First-principles data

Q: What does RPBE//rev-vdW-DF2 give for the reaction MoHOCl3* + H* → MoOCl3* + H2* on Mo(110) (remark: only an estimate, as no saddle converged)?
A: The barrier height from the separately adsorbed reactants is 0.94 eV.

Q: What does B2GP-PLYP-D3(BJ)//ωB97X-D3(BJ) give for the gas-phase dissociative ionization e⁻ + In(tBu)2 → In(tBu)⁺ + tBu + 2 e⁻ (remark: not checked against measurements)?
A: The reaction threshold energy from thermochemistry at 0 K is 7.04 eV.

Q: What does DFT-r2SCAN give for Sc substituting for C (Sc_C) in β-carborundum?
A: The N_unpaired (q = +4) is 1, the N_unpaired (q = +3) is 0.0, the N_unpaired (q = +2) is 1, the N_unpaired (q = +1) is 0.0, the m_loc(Sc), q = +4, PAW-sphere projection is 0.31 μ_B and the m_loc(Sc), q = +2, PAW-sphere projection is 0.19 μ_B.

Task: estimate the RPBE//rev-vdW-DF2 result for *MoO(NH₂)(OH) + *H → *MoO(NH₂) + *H₂O over Mo/N-terminated β-phase Mo₂N(001) (remark: this method puts whole depositions too far uphill).
Answer: reaction energy with each species adsorbed separately 0.54 eV

Task: estimate the LAK on r²SCAN geometries result for an In atom (bonded to 5 O; 2.68 Å from the defect) at an O vacancy holding two H (charge +2; as one H on metal and a hydroxyl; the missing O was bonded to 1 In, 1 Ga and 1 Zn; nearest metals Zn at 1.9 Å, In at 2.1 Å, Ga at 2.7 Å, Zn at 3.4 Å and Zn at 3.4 Å) in amorphous InGaZnO4 of low density (5.53 g/cm³) (remark: such values missed their lab check, which had only other elements; a learned potential made the glass).
Answer: ¹¹⁵In NQCC (C_Q) 380 MHz

Task: estimate the ωB97M-V/SMD//B3LYP-D4 result for Zr–N bond breaking by HF(aq) aided by H₃O⁺(aq) at an oxidized zirconium nitride surface (cluster model: Zr(OH)₃-NHZr(OH)₃) (3 more waters included explicitly, 1 mol dm⁻³ etchant with its components already associated, metal first takes up the new ligand) (remark: this method missed its lab check; rough, as its top isn't a saddle; the metal has fewer neighbors than in many solids, so may react far more easily than its film; the metal may hold too few waters; ωB97M-V's barriers on metals are below measured ones; forms with a further bridge, which can be much lower, were left out).
Answer: ΔG‡ at 25 °C (maximum rise in G from the reactants or any prior minimum) 58.2 kJ mol⁻¹ and log10 of the reaction rate per bond in 1/s from the Eyring equation at 25 °C with the preassociated etchant complex at 1 M 2.6

Task: estimate the r²SCAN + T-matrix and Boltzmann transport result for Be substituting for In (Be_In) in zinc-blende indium monophosphide (net charge -1 per defect, number density 1 x 10^20/cm^3, scattering by free charge carriers excluded) (remark: this method missed its lab check on dopants that give free carriers; the defect's scattering is probably a little low).
Answer: relative decrease in lattice thermal conductivity κL at 300 K 53 % and extra thermal resistivity at T = 300 K 18 m K/kW

Q: What does HSE06 on r²SCAN geometries give for a Ga atom (bonded to 5 O at 1.91 to 2.12 Å) in amorphous oxide with a metal composition of In:Ga:Zn = 1:4:1 (quenched, defect-free, sample ID 2) (remark: such values missed their lab check; a learned potential made the glass)?
A: The NQCC C_Q for Ga-71 is 8.3 MHz.

Q: What does ωB97X-D3(BJ) give for gaseous MoOF3⁺ (singlet, cation of: trifluorooxomolybdenum)?
A: The d(Mo–O) is 1.613 Å, the Mo–F distance (center to ligand) is 1.771 Å, the F-Mo-F bond angle is 112 deg and the ∠F–Mo–O is 107 deg.

Task: estimate the rev-vdW-DF2 result for an ordered monolayer of the aminosilane C15H35NSi (O-H* + R-SiMe2(NMe2) → O-SiMe2R* + HNMe2, R = undecyl) on hydroxylated α-Al2O3(0001), with 15.3 bridging OH per nm² (remark: this kind of calculation missed its lab check).
Answer: energetically most favorable coverage on a per-molecule basis (out of 2.04, 2.56 and 3.41) 2.56 molecules/nm²

Q: What does PBEsol ΔSCF on r²SCAN+rVV10 geometries give for a surface N atom (bonded to H and Si, and to Hf of the adsorbate; accepting an H bond from N; 0.1 Å above the adsorbate-free surface's top heavy atom) beside the adsorbed product of the step N-Hf(NH2)2(NEtMe)* + NH3 → N-Hf(NH2)3* + HNEtMe (earlier: Hf(NEtMe)4 binds at N-H and loses NEtMe as HNEtMe, then NH3 replaces the grafted group's NEtMe with NH2, releasing HNEtMe (twice)) on NH₂/NH-terminated β-Si₃N₄(0001) with 6.0 NH₂ nm⁻² and 6.0 NH nm⁻² (coverage = 0.67/nm2) (remark: its lab check passed, but had no case like this; the product may have lower forms)?
A: The N 1s XPS binding energy referred to the vacuum level of the surface before adsorption and calibrated to a single measured peak is 400.43 eV and the N 1s BE shift from the substrate signal is -0.12 eV.

Task: estimate the RPBE//r²SCAN+rVV10 result for the reaction O-SiMe2(NMe2)* + H2 → O-SiHMe2* + HNMe2 (co-reactant's ligand exchange; following O-H* + SiMe2(NMe2)2 → O-SiMe2(NMe2)* + HNMe2; the grafted Si is bonded to one O of the surface) on α-cristobalite SiO₂(101) terminated by 4.9 non-geminal single silanol groups per nm² (in-plane supercell area 1.63 nm²) (remark: not checked against measurements).
Answer: ΔE_ads before reaction (negative if bound) 0.03 eV, energy of the separated products relative to the separated reactants 0.31 eV, pre-desorption reaction energy, from separated reactants to adsorbed products 0.52 eV and energy required to desorb the gaseous product -0.21 eV